r2SCAN+U gives copper oxyselenite (Cu2O(SeO3)) (Cc, No. 9) an energy by which the lowest altermagnetic ordering is favored over its best non-AM competitor of 0.0 meV per magnetic atom.
r2SCAN predicts that NiCoSe4 (P2/m, No. 10) has a shear modulus of 20 GPa and an E of 53 GPa.
r2SCAN+rVV10 gives CuIn3Te5 (Cm) a net magnetic moment μ of 0.00 μB per atom.
r2SCAN+rVV10 gives GaSnTaS5 (P1, No. 1) (no spin) a cell volume per atom of 22.6 Å^3/atom.
r2SCAN gives LaYGa2O6 (P4/mmm, No. 123) a formation energy per atom of -2.83 eV per atom.
r2SCAN gives Nb4Mo9N14 (P63/m, No. 176) a theoretical density of 8.35 g/cc, a signed distance to the hull of all other phases (positive above) of 39 meV/atom, an E_coh of 6.07 eV per atom and a density of states at the Fermi level of 0.17 per eV per atom.
r2SCAN+U gives FeMoO3 (P-31c) a net magnetic moment per magnetic atom with unconstrained spin directions of 0.00 μ_B.
r2SCAN+rVV10 gives Hg3Se2 (R-3m) a cell volume per atom of 25.8 Å^3/atom.
r2SCAN gives the (201) face of NbV4CrAu2 (P-4m2, No. 115) a surface energy γ of 2.20 J/m2.
HSE06 gives Fe2MoO6 (Pbcn, No. 60) a calculated direct gap E_g^dir of 3.02 eV.
r2SCAN+rVV10 gives AsTeF (Cmc21, No. 36) a formation energy per atom of -0.90 eV per atom.
r2SCAN+rVV10 predicts that Sb2TeS2O14 (C2/m, No. 12) has a theoretical density of 4.23 g/cc, a signed distance to the hull of all other phases (positive above) of -13 meV/atom and an E_coh of 4.13 eV per atom.
PBEsol, at 300 K with vibrations gives Sc2WCoOs4B2 (P4/mbm, No. 127) a vibrationally corrected PBEsol equilibrium volume at room temperature of 13.04 Å^3/atom.
r2SCAN+U+rVV10 predicts that VSiF7 (C2/c, No. 15) has a calculated direct gap E_g^dir of 1.57 eV.
r2SCAN predicts that NiGe6 (P-3m1) has a theoretical density of 5.76 g/cc, a signed distance to the hull of all other phases (positive above) of 48 meV/atom, an E_coh of 4.02 eV per atom and a density of states at the Fermi level of 0.17 per eV per atom.
r2SCAN+U predicts that HoCr2O5 (P21/c) has a shear modulus of 87 GPa and an E of 224 GPa.